Computed values

At the rev-vdW-DF2//r²SCAN+rVV10 level, the reaction AlBr* + 2 F* → Al vacancy + AlF2Br(g) at a top Al atom (originally bonded to 3 O and 3 F) on fluorinated alpha-Al$_{2}$O$_{3}$(0001), 15.3 F/nm² (1.37 nm^2 surface supercell) (remark: not checked against measurements) shows an E$_{des}$(etch product) of 2.85 eV.
At the rev-vdW-DF2//r²SCAN+rVV10 level, the reaction Al(Me2amd)2* + F* → AlF(Me2amd)2(g) (Me2amd = N,N'-dimethylacetamidinate) at the added Al atom (originally bonded to 5 F) on α-AlF3(01-12) with one added AlF3 unit (1.92 nm² cell) (remark: not checked against measurements; a state may be metastable) shows an E$_{des}$(etch product) of 3.24 eV.
According to rev-vdW-DF2//r²SCAN+rVV10, the reaction HfI4* → Hf vacancy + HfI4(g) at a top Hf atom (originally bonded to 5 F and 1 O) on amorphous HfO$_{2}$ with 6.7×10¹⁴ F atoms/cm² (1.19 nm^2 surface supercell) (remark: not checked against measurements; a state may be metastable; one patch of a glass that a learned potential made; the surface is metastable, as it has a lower form) has an E$_{des}$(etch product) of 3.23 eV.
According to RPBE//r²SCAN+rVV10, the reaction HfI4* → Hf vacancy + HfI4(g) at a top Hf atom (originally bonded to 6 F) on HfF$_{4}$ surface with (100) orientation (1.52 nm^2 surface supercell) (remark: not checked against measurements) has an E$_{des}$(etch product) of -1.13 eV.